Calculated properties

loss of one H atom from adsorbed CH2C(O)CHC(CH)O to the Ru(0001) surface, leaving CH2C(O)CHC(C)O* and H* by optB88-vdW//rev-vdW-DF2 (remark: the same calculation in rev-vdW-DF2 missed its lab check) -> activation barrier from the adsorbed reactant 0.50 eV
gaseous Si(SiH3)Cl, name: chloro(silyl)silicon by r²SCAN-D4//ωB97X-D3(BJ) -> adiabatic ionization energy 7.96 eV